Calculated properties

## Zr4GaSnC2 (P-6m2), (11-20) surface, 5.0 Å film
r2SCAN results
mean distance to the closest neighbouring atom: 2.344 Å
z_max − z_min of the slab's atomic positions: 3.249 Å
closest atom–atom distance: 2.146 Å

## La9In3O2 (P-3m1), neutral La vacancy (13-fold site), 28-atom cell, from the pure elements
r²SCAN+rVV10 results
formation enthalpy: 1.39 eV

## Rb2GeCl4Br2 (I4/mmm), neutral Cl vacancy, 36-atom cell
BLYP+D3 results
remark: doubtful: the moment doesn't fit the electron count, so bands are partly filled on this k-mesh
cell spin magnetic moment: 0.750 Bohr magnetons
largest single-site spin moment (m_max): 0.193 Bohr magnetons

## tetragonal Hg1 Mg1 P4 Sn2 (I-4, no. 82), As_P, 1/16 substitution
HSE06 results
substitutional energy: -0.02 eV